## HfTi2S3 (space group P-62c, hexagonal)
AM05 results
average DOS within approximately ±0.4 eV of the Fermi level: 0.271 states/eV per atom

## Sc3Cu2Zn (space group P4/mmm, tetragonal), +1% uniaxial strain along [110], other dimensions held
HSE06 results
remark: without LO-TO splitting
maximum zone-center phonon frequency (no LO-TO splitting): 236 1/cm

## HfTiMoNi (space group P4mm, tetragonal)
HSE06 results
lowest q = 0 optical phonon frequency ν_opt (minus sign if imaginary): 72.09 1/cm

## SrAgI3Br3 (space group P1, triclinic)
HSE06 results
average DOS within approximately ±0.4 eV of the Fermi level: 0.295 states/eV per atom

## Ta2V3Re (space group R-3m, rhombohedral)
MS-PBEl results
heat of formation: -0.29 eV atom⁻¹

## Nb4Mn (space group I4/m), +3% biaxial strain in the (001) plane
AM05 results
average DOS within approximately ±0.2 eV of the Fermi level: 0.913 states/eV per atom

## Cs4RbCuO2Te (space group P4/mmm, tetragonal), +3.38% shear strain between [110] and [001]
SevenNet-0 (machine-learned potential) results
total energy per atom referenced to zero strain: 0.459 meV atom⁻¹
τ_shear: 0.142 GPa

## Cd3TeS2 (space group C2)
PET-OMat-S (machine-learned potential) results
remark: doubtful: the cell and its end members may not have kept one structure
energy relative to the composition-weighted average of CdTe and CdS in their P3121 forms: 31.09 meV atom⁻¹